First-principles data

Within HISS, an As dangling bond (backed by two Ga and one As) with O in place of the As near the interface of Al2O3 on As-terminated GaAs(001) (1.2 Å into the GaAs from interface 2, the lower As-terminated (001) face of GaAs against Al2O3) (remark: one site in one model; a nearby site is lower; a lower state of another sort isn't counted; includes a wider rearrangement of the stack; the same calculation in HSE06 missed its lab check) is found to have a transition level above valence band of GaAs (0/-1) of 0.71 eV.
Within TASK, a •As≡Ga3 dangling bond with an added Cl, near the interface of HfO2 on GaAs(110) (lower GaAs (110) face against HfO2, interface 2, 1.1 Å into GaAs) (remark: one site in one model; one charge is only metastable; a lower structure may be missing; the passivant also bonds to other atoms; the passivant doesn't stay bonded at the defect; the defect moves or rebonds away from this site; a nearby site is lower; a lower state of another sort isn't counted; its depth differs with its charge; the same calculation in HSE06 missed its lab check) is found to have a transition level above valence band of GaAs (0/-1) of -0.50 eV.